- AgCuGaAlS4 (I-4): r2SCAN+rVV10 enthalpy of formation -0.8 eV atom⁻¹
- CsRh8Be2Al4Te2 (P4/mmm): r2SCAN specific surface energy of the easiest face in its most favourable termination 0.25 J m-2, Φ (lowest-energy face, lowest-energy termination) 0.98 eV
- IrPd21Ge8Te6 (Cm), (001) surface: the study of adsorption in BEEF-vdW (on RPBE's structures) Bayesian error estimate σ for the adsorption energy of hydrogen (BEEF-vdW) 0.26 eV, Bayesian error estimate σ for the adsorption energy of sulfur (BEEF-vdW) 0.14 eV, BEEF-vdW ensemble uncertainty in the adsorption energy difference between H and S 0.15 eV
- (0001) Zr3Nb2Ga3C surface (P63/mcm): r2SCAN surface energy per unit area 2.2 J m-2